We ran LAK on r2SCAN geometries on an In atom (bonded to 6 O; to 5 O without the defect; 2.07 Å from the defect) at an O vacancy (charge +2; the missing O was bonded to 3 In and 1 Ga; nearest metals Ga at 1.8 Å, In at 2.1 Å, In at 2.1 Å, In at 2.6 Å and Ga at 3.8 Å) in a-InGaO (In:Ga = 2:1) (remark: such values missed their lab check, which had only other elements; a learned potential made the glass; includes a lasting rearrangement of the glass) and found that its quadrupole coupling C_Q of ¹¹⁵In is -174 MHz.
When an In atom (neighbours O at 2.11, 2.13, 2.21, 2.25, 2.28 and 2.28 Å; nearest metal In at 3.26 Å; 2.57 Å from the defect) at interstitial H (charge +1; as a hydroxyl; nearest metals Zn at 2.5 Å, In at 2.6 Å, In at 2.6 Å, Zn at 2.7 Å and In at 2.8 Å) in a-InZnO (In:Zn = 2:1) is calculated with LAK on r2SCAN geometries (remark: such values missed their lab check, which had only other elements; a learned potential made the glass), the quadrupole coupling C_Q of ¹¹⁵In is 122 MHz and the field-gradient asymmetry η is 0.34.
When an In atom (bonded to 4 O; 3.65 Å from the defect) at an O vacancy with one H 2.6 Å away (charge -1; as H on metal; the missing O was bonded to 4 In; the metals nearest to the vacant site are In at 1.8 Å, In at 2.1 Å, In at 2.3 Å, In at 3.0 Å and In at 3.9 Å) in amorphous form of In2O3 is calculated with LAK on r2SCAN geometries (remark: such values missed their lab check, which had only other elements; a learned potential made the glass; it may ionize in a larger cell; metals trap two of the electrons, and in HSE06 such forms are almost never as stable as charge +1), the quadrupole coupling C_Q of ¹¹⁵In is 381 MHz.